Calculated properties

compound	space group	system	theory	remark	result
ZnSiAsP	I212121, No. 24	-	optB86b-vdW	-	cell volume per atom 20.4 Å³ per atom
SiGe4C	P3m1, No. 156	external pressure of 1.5 GPa	r²SCAN	without LO-TO splitting	highest-frequency Γ mode without LO–TO splitting 654 cm⁻¹
Ca2AuAs	R3m, No. 160	in the unit cell of Ba2AuAs	DFT-LDA	-	computed minimum direct band gap 1.181 eV
HgInPTe	R3m, No. 160	biaxially strained by -1.5% in the (10-10) plane	PET-MAD-S 1.6 (machine-learned potential)	-	lowest zone-center optical phonon frequency (negative if imaginary) 28.24 cm⁻¹